Compound	Symmetry	System	Functional	Remark	Result	experimental value
scheelite lithium yttrium fluoride (001)	-	film thickness 5.3 Å	r2SCAN+SOC	-	surface energy per unit area 0.81 J/m^2	-
BeZn3Se4 (100)	I-42m, No. 121	film thickness 11.0 Å	DFT (PBEsol)	-	computed direct band gap 1.082 eV	-
CoRh2Te4	-	(001) film, about 12 Å thick (on the ordered crystal's own axes)	HISS	-	computed electronic band gap 0.00 eV	-
Ir5CoAl4 (110)	P4/mmm, No. 123	film thickness 4.2 Å	DFT (PBEsol)	-	surface energy per unit area 2.40 J/m^2	-
Pd2AgSn	P4/mmm, No. 123	-	SCAN+rVV10	-	density of states within about 0.4 eV of the Fermi energy 0.442 states/eV per atom	-
TiTaNb2Co8	P-4m2, No. 115	Pb_Nb defect, 1/4 substitution	DFT (PBEsol)	-	density of states within about 0.4 eV of the Fermi energy 1.407 states/eV per atom; near-EF spin polarization -14.12 %; max. atomic spin moment ms 0.419 Bohr magnetons	-
Ta4GaB	P4/mcc	-	DFT (PBEsol)	-	density of states within about 0.4 eV of the Fermi energy 0.478 states/eV per atom; isotropic shear modulus μ (Hill approximation) 141.6 GPa; polycrystalline Young's modulus (Hill) 351.1 GPa; elastic tensor component C11 376.0 GPa; elastic tensor component C12 151.2 GPa; elastic tensor component C13 146.4 GPa	-
Pd2AuCu3	P4/mmm	Pt substituting for Pd, 1 in 8	DFT (PBEsol)	-	density of states within about 0.4 eV of the Fermi energy 0.389 states/eV per atom	-
Ta2CrSe4Te2	P3m1, No. 156	Cl_Se defect (site 4 of 4), dopant: Cl, 25%	DFT (PBEsol)	not the ground state; doubtful	density of states within about 0.4 eV of the Fermi energy 0.436 states/eV per atom	-
CaRuRhAs2	I-4m2, No. 119	-	PET-OMAD-S (machine-learned potential)	doubtful: it relaxed to a cell whose proportions differ from the given one's by over 8%	wavenumber of the lowest-lying optical phonon at the Brillouin zone centre (negative if imaginary) 129.5 cm⁻¹	-
ZrSnS3Te	P3m1, No. 156	neutral Li_i defect, 24-site supercell	rev-vdW-DF2	-	density of states within about 0.4 eV of the Fermi energy 0.267 states/eV per atom	-
Hf2Pt2InBi	I-42d, No. 122	neutral Bi_Pt defect, 24-site supercell	hybrid DFT (HSE06)	-	computed E_LUMO − E_HOMO 0.000 eV	-
MgHg2Te3	P3m1	-	hybrid DFT (HSE06)	-	computed max. energy gap near EF 0.519 eV; computed E_LUMO − E_HOMO 0.519 eV	-
RhPdBi4 (101)	P4/mmm, No. 123	film thickness 7.7 Å	hybrid DFT (HSE06)	doubtful: it includes the strain energy of another functional's geometry	surface energy per unit area 0.54 J/m^2	-
Sr3Ca4Zn (110)	P4/mmm, No. 123	film thickness 8.2 Å	DFT (PBEsol)	-	density of states within about 0.2 eV of the Fermi energy 1.301 states/eV per atom	-
Ti2Ni2Al	P4/mbm	(100) surface, 10.1 Å film	DFT (PBEsol)	-	computed electronic band gap 0.00 eV	-
ZrSn2Se6	R-3, No. 148	2D sheet, 1-layer	DFT (r2SCAN)	doubtful: it includes the strain energy of another functional's geometry	formation enthalpy -0.72 eV/atom	-
RbLi2SbBr6	R-3, No. 148	-	DFT (PBEsol)	doubtful	reciprocal of the direction-averaged inverse hole effective mass 2.343 m_e	-
Hf3Ti2TaN6 (010)	C2/m, No. 12	film thickness 4.7 Å	HISS	-	work function 3.20 eV	-
Mg2Zn3Ga4 (110)	Fmmm, No. 69	film thickness 6.6 Å	DFT (PBEsol)	doubtful: the cells may differ in a second way, such as a distortion that only some of them made, so their differences needn't come from the stated change	density of states within about 0.2 eV of the Fermi energy 0.429 states/eV per atom	-
Zr4Sn2CN	P-3m1, No. 164	-	PET-OMAD-S (machine-learned potential)	-	V/N 17.2 A^3/atom	-
tau-manganese aluminum	P4/mmm, No. 123	-	DFT (PBEsol)	-	density of states within about 0.4 eV of the Fermi energy 0.595 states/eV per atom; near-EF spin polarization -40.14 %; max. atomic spin moment ms 2.286 Bohr magnetons	MnAl (τ, P4/mmm): ordered moment 1.94 μB (for Mn)
In2Au4SbBi	I4/mmm	-	DFT (r2SCAN)	-	density of states within about 0.4 eV of the Fermi energy 0.402 states/eV per atom	-
CaWF6	Fm-3m	(001) surface, 12.6 Å film	TM	-	density of states within about 0.2 eV of the Fermi energy 1.767 states/eV per atom	-